[PET-MAD-S 1.6 (machine-learned potential)] ordered Sn0.5Ge0.5S0.5Se0.5 (space group R3m, no. 160), neutral native Se interstitial (Se(i)), 28-atom cell, chemical potentials of the pure elements: defect formation enthalpy ΔHf = 1.47 eV
[BLYP] CsAgF3 (space group I4/mcm, no. 140), Ba substitutional on Cs (BaCs), 1 in every 6 substituted: DOS within ~0.4 eV of EF = 0.291 states/eV per atom
[PBE] AuCrO2 (space group R-3m, no. 166), Zn substitutional on Au (ZnAu), dopant: Zn, 14.3%: unit-cell parameter a = 3.013 Å, cell length c = 18.61 Å, average distance from the dopant site to its 2 nearest neighbors = 2.130 Å, change in cell volume per atom = -0.999 %
[PBEsol] ordered In0.5Ga0.5AlSb0.5As2.5 (space group Cm, no. 8) (remark: doubtful: the cell and its end members may not have kept one structure): mixing energy relative to In2GaAl2As5 and Sb2GaAl2As5 in the Cm structure = 29.29 meV atom⁻¹
[LDA] TaWS2Se2 (space group P3m1), P substituting for Se (site 1 of 4), 1 in 12 (remark: doubtful: the average over energy may be far from the value at the Fermi level itself, and can even change the other way): DOS within ~0.4 eV of EF = 0.363 states/eV per atom
[r2SCAN] epsilon-Cu3Sn (space group Pmmn): formation energy from the elements = 0.03 eV atom⁻¹; vs measured: formation enthalpy = -32.8 kJ/mol (orthorhombic Cu3Ti type)
[PET-OMAD-S (machine-learned potential)] V2N3 (space group P-3m1, no. 164): volume = 8.2 Å³ per atom
[MACE-MPA-0+D3(BJ) (machine-learned potential)] In3AlGa2Se6 (space group Cm) (remark: doubtful: it relaxed to a cell whose proportions differ from the given one's by over 8%): bulk elastic modulus = 23 GPa
[LDA] rutile tin dioxide, (100)-oriented surface, d_slab = 9.5 Å (remark: doubtful: it includes the strain energy of another functional's geometry): surface energy = 1.58 J/m^2
[LDA] r-BN (space group R3m), sheet, 1 layer: harmonic mean of the directional hole effective masses = 0.619 mₑ
[MACE-MPA-0 (machine-learned potential)] GaAlNAs (space group P3m1, no. 156): volume = 16.2 Å³ per atom
[PBEsol] half-Heusler MgCuBi, (110)-oriented surface, d_slab = 9.0 Å: DOS within ~0.2 eV of EF = 0.196 states/eV per atom